Calculated properties

crystal & space group & system & theory & remark & ΔE_sub [eV] \\
\hline
D022 tantalum trialuminide & - & Ag-on-Al substitution (AgAl) (site 1 of 2), substitution level 1/27 & HSE & - & 1.5 \\
CaAg5F8 & I-4 & Au substituting for Ag (4-fold site), 1 in 10 & MACE-MPA-0 (machine-learned potential) & - & 1.0 \\
Cu2GaAlTe4 & I-4 & Ge substituting for Al, 1 in 4 & r²SCAN+D3(BJ) & doubtful: it includes the strain energy of another functional's geometry & 1.8 \\
Al4AuRu3 & Pmmm & Si-on-Al substitution (SiAl) (next to 6 Al and 8 Ru), substitution level 1/16 & MACE-MPA-0 (machine-learned potential) & - & 0.2 \\